Calculated properties

| compound | symmetry | functional | remark | net magnetic moment [μB per atom] |
|---|---|---|---|---|
| Ba2PtO3 | Immm | DFT-HSE06 | - | 0.0 |
| GaSi3O3N3 | P-6m2 | DFT-r2SCAN | - | 0.0 |
| Hg4CdTe5 | P3m1 | r2SCAN+rVV10 | - | 0.0 |
| CaZr2O5 | C2/c | DFT-r2SCAN | - | 0.0 |
| Na2TaW5N8 | P3m1 | DFT-r2SCAN | - | 0.0 |
| MgZr4 | I4/m | DFT-r2SCAN | the magnetic order is undecided | 0.1 |
| Ti8C3N4 | I4/mmm | DFT-r2SCAN | - | 0.0 |
| Li2Pd2Se | Pn-3m | DFT-r2SCAN | - | 0.0 |
| Ti2CdN | P-3m1 | DFT-r2SCAN | - | 0.0 |
| Pt2Ag3 | R-3m | DFT-r2SCAN | - | 0.0 |
| Cs3Ge8Si15 | Pm-3n | DFT-r2SCAN | - | 0.0 |
| UO2Cl2 | Pnma | r2SCAN+rVV10 | - | 0.0 |
| Sr2CBi | I-42d | r2SCAN+rVV10 | - | 0.0 |
| V12O19 | P2 | DFT-r2SCAN | - | 0.3 |
| Sr4CaMgAl4N8 | C2 | DFT-r2SCAN | - | 0.0 |
| KBa2HfTaO7 | P4/mmm | DFT-r2SCAN | - | 0.0 |
| LiZrTiTaC2S2 | P6_3mc | DFT-r2SCAN | - | 0.0 |
| Cu2InAlO4 | P2/c | DFT-r2SCAN | - | 0.0 |
| Mn2Co2NiRhSn2 | P-4m2 | DFT-r2SCAN | - | 1.4 |
| GdSb17As6S36 | Pm | r2SCAN+rVV10 | the magnetic order is undecided | 0.1 |
| GeTaSe2 | P-6m2 | r2SCAN+rVV10 | - | 0.0 |
| ScFeGe | Pnma | DFT-r2SCAN | - | 0.0 |
| ZrSiSe (zirconium silicon selenide) | I4/mmm | r2SCAN+rVV10 | - | 0.0 |
| TaPt4Zn3 | P4/mmm | DFT-r2SCAN | - | 0.0 |
| MnIr4 | I4/m | DFT-r2SCAN | - | 0.0 |
| Ag3InSb2S6 | R3 | r2SCAN+rVV10 | - | 0.0 |
| NaGe2SiP3 | Pmc2_1 | DFT-r2SCAN | - | 0.0 |
| Ba4Ti2Nb4O13 | Fmm2 | DFT-r2SCAN | - | 0.0 |
| ZrSnTe | P4/nmm | DFT-r2SCAN | - | 0.0 |
| Ga2Si2O7 | C2/m | DFT-HSE06 | - | 0.0 |
| ZnTaN2 | R3m | DFT-r2SCAN | the magnetic order is undecided | 0.2 |
| V3(PO4)2 | Pmna | r2SCAN+U | the magnetic order is undecided | 0.0 |